First-principles data

Na₄TlRh₃O₈ [R-3m, #166] by DFT (r2SCAN) => first-neighbor distance r(Rh–O) 2.08 Å, first-neighbor distance r(Tl–O) 2.26 Å, first-neighbor distance r(Na–O) 2.28 Å
La₃Si₂O₈F [C2/c, #15] by DFT (r2SCAN) => electron effective mass for density of states calculations 3.3 m₀, conduction-band effective DOS at room temperature 1.5e+20 cm⁻³, ΔE to next CB 0.02 eV, effective mass of holes 2.8 m₀, density of states effective mass of holes 4.5 m₀, Nv at room temperature 2.4e+20 cm⁻³
K₂Ag₂ZrS₄ [C222, #21] by r²SCAN+rVV10 => atomic volume 25.8 Å³ per atom
La2Ni4GaSb3 [P-4m2] by DFT (r2SCAN) => unscreened free-electron (Drude) plasma energy 4.01 eV, smallest principal value of unscreened ħω_p 3.26 eV, energy of the lowest-lying plasmon 14.76 eV, total solar absorptance of an opaque surface 49 %, daylight transmission at 10 nm thickness 32 %, hyperbolic window width 0.00 eV
SrCaIn₂Br₆ [R3, #146] by r²SCAN+rVV10 => average electron effective mass 1.30 m₀
Ca₃BiO₃Cl₃ [Pnma, #62] by hybrid DFT (HSE06) => calculated electronic band gap 5.34 eV
ScMnRh₂ [P4/mmm, #123] by DFT (r2SCAN) => logarithmic volume derivative of the magnetic moment 0.41, B 159 GPa
HoPdIn [P-62m, #189] by DFT (r2SCAN) => small-sphere absorption in water over the 400–700 nm range 17 μm²/μm³, small-sphere absorption in water over the 700–1350 nm range 6.5 μm²/μm³
Ba₂PdSn₆ [P-3m1, #164] by DFT (r2SCAN) => lightness (L*) 81, color coordinate a* 1, yellowness (b*) 1, C* (CIELAB color) 1
YAuSnS₃ [Cmcm, #63] by r²SCAN + SOC => valence-band spin splitting Δv 0.00 meV, valence-band spin-splitting coefficient α 0.00 eV Å, energy separation of the spin-split conduction bands 0.00 meV, linear spin-splitting coefficient of the conduction band 0.00 eV Å
Bi4O4Se3 [Amm2] by DFT (r2SCAN) => first-neighbor distance r(Bi–O) 2.25 Å, nearest-neighbour Se–Se distance 2.44 Å
tin sesquiselenide [R-3c, #167] by r²SCAN+rVV10 => average volume of tin atoms by Bader partitioning 20.0 Å^3, average volume of selenium atoms by Bader partitioning 32.2 Å^3
Pt₄Cu₃Sb [I4/mmm, #139], Mössbauer hyperfine parameters of 121Sb by DFT (r2SCAN) => Sb Mössbauer shift δ (w.r.t. InSb) 2.49 mm/s, antimony nuclear quadrupole coupling e²Qq 2.46 mm/s, Sb-site Vzz -5.60 ×10²¹ V/m², antimony electric field gradient (EFG) asymmetry parameter 0.00
Sc₆PdIn₅ [Cmmm, #65] by DFT (r2SCAN) => occupation n_5p per In atom 2.5, normalized first moment of the occupied In 5p projected density of states about EF -2.44 eV
CePH [P6₃/mmc, #194] by DFT (r2SCAN) => average Bader charge of Ce 1.73 e, average Bader charge of P -1.23 e, average Bader charge of H -0.50 e
Cu₃Au₄Ga [Cmmm, #65] by DFT (r2SCAN) => ε2^inter(3 eV) 8.1, ε2^inter(5 eV) 5.2